Simulation summary

Crystal & Space group & Method & Energy of mixing from Sr3Al2MoO9 and Ba3Al2MoO9 in the P-3m1 structure [meV/atom] \\
\hline
Ba2SrAl2MoO9 & P-3m1 & rMS-RPBEl & 4.279 \\